Crystal, Symmetry, System, experiment, Theory, Remark, Formation energy from the elements [eV per atom]
YRhAs, I41md, -, -, DFT-LDA, doubtful: it includes the strain energy of another functional's geometry, -1.11
PdPtSi2, Pmn21, 2 + 2 superlattice, -, MACE-MPA-0 (machine-learned potential), -, -0.62
Nb2PSbS2, Cm, -, -, DFT (PBEsol), doubtful: it includes the strain energy of another functional's geometry, -0.74
ordered Sn0.25Ge0.75S, "Pm, monoclinic", -, -, DFT (PBEsol), -, -0.31
TaW3, R-3m, -, -, revTPSS, doubtful: it includes the strain energy of another functional's geometry, -0.08
CsAuTe, Pmma, -, -, DFT (PBEsol), -, -0.66
ordered Cd0.25Mg0.75S, "Cm, monoclinic", -, -, TPSS, -, -1.28
ordered Hf0.5Zr0.5CrCN, "P3m1, trigonal", 1 + 1 superlattice, -, MACE-MPA-0 (machine-learned potential), not the ground state, -0.45
InAlAsBi, Pmm2, -, -, DFT (PBEsol), -, -0.07
Hf2CN, "C2/m, monoclinic", -, -, r2SCAN+rVV10, doubtful: it includes the strain energy of another functional's geometry, -1.64
ordered Hf0.25Zr0.25Ti0.5O2, "C222, orthorhombic", -, -, DFT (PBEsol), -, -3.35
ordered Ga0.75Al0.25P0.5Sb0.25As0.25, "Cm, monoclinic", 1 + 1 superlattice, -, r2SCAN meta-GGA, -, -0.42
Sr2TiRuO6, P4/mmm, -, -, DFT-LDA, doubtful: it includes the strain energy of another functional's geometry, -3.01
TiTaWVC2, "Pm, monoclinic", 1 + 1 superlattice, -, SCAN, doubtful: it includes the strain energy of another functional's geometry, -0.52
rocksalt hafnium(III) nitride, -, -, formation enthalpy -369.4 kJ/mol (NaCl type), DFT (PBE), -, -1.75
ordered PbS0.5Se0.5, "P4/nmm, tetragonal", -, -, DFT (PBEsol), -, -0.54
HgGeO3, "R-3c, rhombohedral", -, -, r2SCAN meta-GGA, doubtful: it includes the strain energy of another functional's geometry, -1.12
ordered Mo0.5W0.5Ru2Co, "P-6m2, hexagonal", 1 + 1 superlattice, -, DFT-LDA, doubtful, 0.14
ScGaInN3, Pm, 1 + 1 superlattice, -, DFT (PBE), -, -0.63
FeNiGe, "P6_3/mmc, hexagonal", -, -, PET-OMat-S (machine-learned potential), -, -0.15
ordered Al0.5Ga0.5P0.25As0.5Sb0.25, "Cm, monoclinic", 2 + 2 superlattice, -, PET-OMAD-S+D3(BJ) (machine-learned potential), -, -0.24
MgCl2, -, sheet, -, PET-OMat-S+D3(BJ) (machine-learned potential), -, -2.11
Li2Cu2TiS4, "Cm, monoclinic", 2 + 2 superlattice, -, PET-OMAD-S (machine-learned potential), -, -0.99
ZnPbHg2S2Te2, "P3m1, trigonal", 1 + 1 superlattice, -, r2SCAN meta-GGA, -, -0.30
IrPd, "P4/mmm, tetragonal", 1 + 1 superlattice, -, DFT (PBEsol), -, 0.17
TiTaN, Cmmm, -, -, PET-OMat-S (machine-learned potential), -, -1.12
Cd2Hg2Zn2Se3S3, Pm, 1 + 1 superlattice, -, PBE+D3(BJ), doubtful: it includes the strain energy of another functional's geometry, -0.50
Ta2MoWCN, P2/m, 2 + 2 superlattice, -, DFT (PBEsol), -, -0.52
NiPd, P4/nmm, 2 + 2 superlattice, -, revPBE, doubtful: it includes the strain energy of another functional's geometry, 0.05
CdI2-type cobalt ditelluride, -, -, "CoTe2 (Pnnm): formation enthalpy -19.5 kcal/mol (measured at 603-723 K, corrected to 298 K with estimated heat capacity change, emf cell)", AM05, -, -0.10
titanium disulphide, -, nanosheet, -, PBE+D3(BJ), -, -1.32
ordered Sn0.25Ge0.75Se0.5S0.5, "Pm, monoclinic", 2 + 2 superlattice, -, DFT-LDA, doubtful: it includes the strain energy of another functional's geometry, -0.32